compound	symmetry	method	E_form [eV per atom]
Cs2Na4CuAgO4	Cmmm	DFT (r2SCAN)	-1.17